crystal  symmetry  case  functional  remark  result
Y3Pd2  No. 127  -  MS-PBEl  doubtful: it includes the strain energy of another functional's geometry  ΔEf -0.75 eV atom⁻¹
Ni5SnGe  P4/mmm  Si substituting for Ge, 1 in 4  N12  doubtful: the average over energy may be far from the value at the Fermi level itself, and can even change the other way  density of states within about 0.4 eV of the Fermi energy 0.410 states/eV per atom